PBEsol gives CsNaNi2F6 (Amm2) a frontier d-band width W of 2.35 eV, a largest hopping integral in the frontier d bands of 0.389 eV and a variation in orbital energy among the frontier d orbitals of 0.82 eV.
PBEsol predicts that Li5Al3V2O10 (C2/m) has a frontier d-band width W of 1.09 eV, a largest hopping integral in the frontier d bands of 0.339 eV and a variation in orbital energy among the frontier d orbitals of 0.02 eV.
r2SCAN predicts that Zn2CrO4 (Fd-3m) (bands: r2scan) has a frontier d-band width W of 0.75 eV, a largest hopping integral in the frontier d bands of 0.070 eV and a variation in orbital energy among the frontier d orbitals of 0.00 eV.
PBEsol predicts that CaVO3 (C2/c) has a frontier d-band width W of 2.28 eV, a largest hopping integral in the frontier d bands of 0.283 eV, a number of dimensions spanned by the strong hopping paths of 3 and a variation in orbital energy among the frontier d orbitals of 0.21 eV.
PBEsol gives NiI2 (Fd-3m) a frontier d-band width W of 0.95 eV, a largest hopping integral in the frontier d bands of 0.079 eV, a number of dimensions spanned by the strong hopping paths of 3 and a variation in orbital energy among the frontier d orbitals of 0.00 eV.
PBEsol gives CdI2-type VBr2 a frontier d-band width W of 1.05 eV, a largest hopping integral in the frontier d bands of 0.182 eV and a variation in orbital energy among the frontier d orbitals of 0.07 eV.
PBEsol predicts that alpha-FeSO4 (Cmcm) has a frontier d-band width W of 2.07 eV, a largest hopping integral in the frontier d bands of 0.170 eV and a variation in orbital energy among the frontier d orbitals of 1.04 eV.
r2SCAN predicts that Li3CrO4 (Pmn2_1) (bands: r2scan) has a frontier d-band width W of 0.30 eV, a largest hopping integral in the frontier d bands of 0.032 eV, a number of dimensions spanned by the strong hopping paths of 3 and a variation in orbital energy among the frontier d orbitals of 0.03 eV.
r2SCAN predicts that TiICl2 (C2/m) (bands: r2scan) has a frontier d-band width W of 0.84 eV, a largest hopping integral in the frontier d bands of 0.143 eV, a number of dimensions spanned by the strong hopping paths of 2 and a variation in orbital energy among the frontier d orbitals of 0.15 eV.
PBEsol gives Li2AlCrO4 (R-3m) a frontier d-band width W of 1.92 eV, a largest hopping integral in the frontier d bands of 0.320 eV and a variation in orbital energy among the frontier d orbitals of 0.08 eV.
r2SCAN predicts that K2MgCrF6 (P4/mmm) (bands: r2scan) has a frontier d-band width W of 4.00 eV, a largest hopping integral in the frontier d bands of 0.299 eV and a variation in orbital energy among the frontier d orbitals of 2.31 eV.
r2SCAN predicts that Tl3CrO4 (P2_1) (bands: r2scan) has a frontier d-band width W of 0.44 eV, a largest hopping integral in the frontier d bands of 0.055 eV, a number of dimensions spanned by the strong hopping paths of 1 and a variation in orbital energy among the frontier d orbitals of 0.03 eV.